RPBE on rescaled r2SCAN geometries run on Al₃Ir intermetallic (space group #194), unsupported 3.1-nm-thick nanosheet with (0001) faces, made, 24 atomic layers, both faces Al-terminated and cut 1.32 Å above the next Al/Ir layer (remark: not checked against measurements) finished: excess energy over the bulk crystal (0 K) = 0.080 eV/atom, excess energy per nominal surface area (0 K) = 1.27 J/m²
RPBE on rescaled r2SCAN geometries run on Ta₂N (tantalum heminitride) (space group #164), unsupported 3.92-nm-thick nanosheet with (0001) faces, made, 24 atomic layers, both faces Ta-terminated and cut 1.26 Å above the next N layer (remark: not checked against measurements) finished: excess energy over the bulk crystal (0 K) = 0.121 eV/atom, excess energy per nominal surface area (0 K) = 2.78 J/m²
r2SCAN run on Os₂Al₃ intermetallic (space group #139), unsupported 0.66-nm-thick nanosheet with (110) faces, made, 3 atomic layers (remark: not checked against measurements) finished: excess energy over the bulk crystal (0 K) = 0.607 eV/atom, excess energy per nominal surface area (0 K) = 2.35 J/m²
RPBE on rescaled r2SCAN geometries run on Pt₂Al₃ intermetallic (space group #164), freestanding [0001]-oriented nanowire, 0.44 nm in diameter,, 5 atoms per repeat, as Al3Pt2 (remark: not checked against measurements) finished: excess energy over the bulk crystal (0 K) = 1.264 eV/atom, excess energy per nominal surface area (0 K) = 1.37 J/m²